{"compound": "β-Ga2O3/β-In0.5Al1.5O3 heterojunction, (001) orientation, at the in-plane lattice constant of β-Al0.75In0.5Ga0.75O3", "method": "a dielectric-dependent hybrid+SOC", "band offset CBM(β-In0.5Al1.5O3) − CBM(β-Ga2O3) [eV]": 0.842, "calculated Eg(β-Ga2O3) [eV]": 4.80, "calculated Eg(β-In0.5Al1.5O3) [eV]": 5.99}
{"compound": "Ga0.375In0.625Sb/In0.25Al0.75As0.4375Sb0.5625 heterojunction, (001) orientation, at the in-plane lattice constant of In0.25Al0.75Sb", "method": "HSE06+SOC", "band offset CBM(In0.25Al0.75As0.4375Sb0.5625) − CBM(In0.625Ga0.375Sb) [eV]": 0.452, "band offset VBM(In0.625Ga0.375Sb) − VBM(In0.25Al0.75As0.4375Sb0.5625) [eV]": 0.471, "calculated Eg(In0.625Ga0.375Sb) [eV]": 0.177, "calculated Eg(In0.25Al0.75As0.4375Sb0.5625) [eV]": 1.10}
{"compound": "GaSb0.9375As0.0625/In0.1875Al0.8125As0.75Sb0.25 heterojunction, (001) orientation, at the in-plane lattice constant of AlAs0.375Sb0.625", "method": "HSE06+SOC", "band offset CBM(In0.1875Al0.8125As0.75Sb0.25) − CBM(GaAs0.0625Sb0.9375) [eV]": 0.103, "band offset VBM(GaAs0.0625Sb0.9375) − VBM(In0.1875Al0.8125As0.75Sb0.25) [eV]": 0.781, "calculated Eg(GaAs0.0625Sb0.9375) [eV]": 0.638, "calculated Eg(In0.1875Al0.8125As0.75Sb0.25) [eV]": 1.52}
{"compound": "Ga0.5In0.5As/Ga0.25In0.75P heterojunction, (001) orientation, at the in-plane lattice constant of In0.375Ga0.625As", "method": "HSE06+SOC", "band offset CBM(In0.75Ga0.25P) − CBM(In0.5Ga0.5As) [eV]": 0.319, "band offset VBM(In0.5Ga0.5As) − VBM(In0.75Ga0.25P) [eV]": 0.462, "calculated Eg(In0.5Ga0.5As) [eV]": 0.708, "calculated Eg(In0.75Ga0.25P) [eV]": 1.49}
{"compound": "PbTiO3/NaSbO3 heterojunction, (001) orientation, at the in-plane lattice constant of NaTa0.5Sb0.5O3", "method": "a dielectric-dependent hybrid+SOC", "remark": "this method failed a lab check: barrier for electrons", "band offset CBM(NaSbO3) − CBM(PbTiO3) [eV]": -0.853}
{"compound": "In0.1875Ga0.8125As0.5625P0.4375/In0.125Al0.875As0.25P0.75 on GaAs(001)", "method": "HSE06+SOC", "band offset CBM(In0.125Al0.875As0.25P0.75) − CBM(In0.1875Ga0.8125As0.5625P0.4375) [eV]": -0.155, "band offset VBM(In0.1875Ga0.8125As0.5625P0.4375) − VBM(In0.125Al0.875As0.25P0.75) [eV]": 0.573, "calculated Eg(In0.1875Ga0.8125As0.5625P0.4375) [eV]": 1.52, "calculated Eg(In0.125Al0.875As0.25P0.75) [eV]": 1.94}
{"compound": "Ga0.75In0.25N/Ga0.875Al0.125N heterojunction, (0001) orientation, at the in-plane lattice constant of GaN", "method": "HSE06+SOC", "band offset CBM(Al0.125Ga0.875N) − CBM(In0.25Ga0.75N) [eV]": 0.798, "calculated Eg(In0.25Ga0.75N) [eV]": 2.30, "calculated Eg(Al0.125Ga0.875N) [eV]": 3.47}
{"compound": "Ga0.625In0.375As/In0.25Al0.75As0.875Sb0.125 heterojunction, (001) orientation, at the in-plane lattice constant of Ga0.625In0.375As", "method": "HSE06+SOC", "band offset CBM(In0.25Al0.75As0.875Sb0.125) − CBM(In0.375Ga0.625As) [eV]": 0.776, "band offset VBM(In0.375Ga0.625As) − VBM(In0.25Al0.75As0.875Sb0.125) [eV]": 0.221, "calculated Eg(In0.375Ga0.625As) [eV]": 0.743, "calculated Eg(In0.25Al0.75As0.875Sb0.125) [eV]": 1.74}
{"compound": "SrTiO3/LaGaO3 on LaGaO3(001)", "method": "a dielectric-dependent hybrid+SOC", "remark": "this method failed a lab check: barrier for electrons", "band offset CBM(LaGaO3) − CBM(SrTiO3) [eV]": 2.02}
{"compound": "InAs/In0.25Al0.75As0.375Sb0.625 heterojunction, (001) orientation, at the in-plane lattice constant of AlSb", "method": "HSE06+SOC", "band offset CBM(In0.25Al0.75As0.375Sb0.625) − CBM(InAs) [eV]": 1.24, "band offset VBM(InAs) − VBM(In0.25Al0.75As0.375Sb0.625) [eV]": -0.107, "calculated Eg(InAs) [eV]": 0.175, "calculated Eg(In0.25Al0.75As0.375Sb0.625) [eV]": 1.31}
{"compound": "β-Ga1.5In0.5O3/β-Al0.5In0.25Ga1.25O3 heterojunction, (−201) orientation, at the in-plane lattice constant of β-In0.25Ga1.75O3", "method": "a dielectric-dependent hybrid+SOC", "band offset CBM(β-Al0.5In0.25Ga1.25O3) − CBM(β-Ga1.5In0.5O3) [eV]": 0.393, "calculated Eg(β-Ga1.5In0.5O3) [eV]": 4.54, "calculated Eg(β-Al0.5In0.25Ga1.25O3) [eV]": 5.01}
{"compound": "β-Al0.5In0.25Ga1.25O3/β-Al1.5In0.25Ga0.25O3 heterojunction, (001) orientation, at the in-plane lattice constant of β-Al0.5In0.25Ga1.25O3", "method": "a dielectric-dependent hybrid+SOC", "band offset CBM(β-Al1.5In0.25Ga0.25O3) − CBM(β-Al0.5In0.25Ga1.25O3) [eV]": 0.644, "calculated Eg(β-Al0.5In0.25Ga1.25O3) [eV]": 5.11, "calculated Eg(β-Al1.5In0.25Ga0.25O3) [eV]": 6.15}